Simulation summary

PBEsol gives CdO (space group Fm-3m) a density of states within about 0.2 eV of the Fermi level of 0.249 states/eV per atom and a mean Fermi velocity of 2.298 10⁵ m/s. r2SCAN predicts that rhombohedral Y₂Zr₃Zn₂ (space group R3m, #160) (using the La₂Zr₃Zn₂ cell parameters) (remark: doubtful: the average over energy may be far from the value at the Fermi level itself, and can even change the other way) has a density of states within about 0.2 eV of the Fermi level of 0.634 states/eV per atom. r2SCAN gives orthorhombic Ta₆NiPt₃ (space group Amm2, #38) ((100) in-plane biaxial strain of -0.75%) a density of states within about 0.2 eV of the Fermi level of 0.745 states/eV per atom, an energy relative to the unstrained cell of 2.191 meV/atom and a mean in-plane stress, positive in tension of -3.116 GPa. r2SCAN gives cubic NbAl (space group P2₁3, #198) (using the NbSn cell parameters) a density of states within about 0.2 eV of the Fermi level of 0.949 states/eV per atom. r2SCAN+SOC gives Ti3NiPd2Ge3 (space group Amm2) (+1.5% uniaxial strain along [100]) a density of states within about 0.2 eV of the Fermi level of 0.510 states/eV per atom, an energy relative to the unstrained cell of 1.505 meV/atom and a uniaxial stress, positive in tension of 2.181 GPa. r2SCAN gives hexagonal AgAl₅ (space group P-62m, #189) a density of states within about 0.2 eV of the Fermi level of 0.381 states/eV per atom, a Drude plasma energy (mean over directions) of 9.861 eV, a Drude plasma energy (in the basal plane) of 9.226 eV, a Drude plasma energy (along c) of 11.02 eV, a resistivity times mean free path, ρλ (mean over directions) of 6.832 10⁻¹⁶ Ω m² and a resistivity times mean free path, ρλ (in the basal plane) of 7.609 10⁻¹⁶ Ω m². HSE06 gives trigonal CaScNi₂As₂ (space group P-3m1, #164) a density of states within about 0.2 eV of the Fermi level of 0.251 states/eV per atom. PBEsol predicts that Ti4MoAl3 (space group I4/mmm) has a density of states within about 0.2 eV of the Fermi level of 0.812 states/eV per atom, a shear modulus (Hill average) of 48.19 GPa, a Young's modulus (Hill average) of 129.4 GPa, an elastic constant C11 of 230.2 GPa, an elastic constant C12 of 51.96 GPa and an elastic constant C13 of 129.7 GPa. PBEsol predicts that LaIrAl3 (space group I4mm) (on the lattice of LaIrGa3) has a density of states within about 0.2 eV of the Fermi level of 0.636 states/eV per atom. OFR2 gives Heusler ZrPd₂In a density of states within about 0.2 eV of the Fermi level of 0.659 states/eV per atom and a mean Fermi velocity of 4.211 10⁵ m/s. HISS predicts that zeta′-Au₅Sn (uniaxial [0001] strain of +0.75%) has a density of states within about 0.2 eV of the Fermi level of 0.195 states/eV per atom. OFR2 predicts that cubic Mn₂OsSi (space group F-43m, #216) (remark: not the ground state) has a density of states within about 0.2 eV of the Fermi level of 0.310 states/eV per atom, a mean Fermi velocity of 2.449 10⁵ m/s, a spin polarisation near the Fermi level of 84.07 % and a largest spin moment on one atom of 2.466 μB.